[HSE] gallium nitride, point defect Feᵢ, net charge: +2, number of unpaired electrons: 4: Fe–N distance to the 3 nearest N neighbors = 1.96 angstrom, Fe–Ga distance to the 3 nearest Ga neighbors = 2.44 angstrom, Fe–Ga distance (4th to 6th nearest Ga atoms) = 2.44 angstrom